amorphous InGaZnO4 of low density (5.53 g/cm³), O atom (bonded to 1 In and 1 Ga at 1.80 to 2.01 Å), defect-free, quenched sample 4
functional: LAK on r²SCAN geometries
remark: such values missed their lab check; a learned potential made the glass
quadrupole coupling C_Q of ¹⁷O: 5.21 MHz